{"compound": "2H-MoTe₂ (P63/mmc) substitutionally doped with sulfur to 2.6×10²⁰ cm⁻³ (1% of the tellurium sites)", "system": "bulk layered material, ordered neutral dopants, lattice constants fixed at pristine r2SCAN+rVV10 values, SOC neglected", "method": "LAK on r2SCAN+rVV10 geometries", "remark": "not checked against measurements", "energy of the conduction valley at K relative to the band edge (undoped host) [eV]": 0.171, "change on doping in the energy of the conduction valley at K relative to the band edge [eV]": -0.018, "depth of the valence valley at K below the valence band edge (undoped host) [eV]": 0.025, "change on doping in the depth of the valence valley at K below the valence band edge [eV]": 0.015}